- As_2O≡Ga• centre near the interface of Al₂O₃ on Ga-terminated GaAs(001), 0.7 Å deep in GaAs, from interface 1 at its cation-terminated top (001) face bordering Al₂O₃: r2SCAN (remark: one site in one model; one charge is only metastable; the same calculation in HSE06 failed its lab check on Si and SiC) Et − Ev (0/-1), GaAs 0.92 eV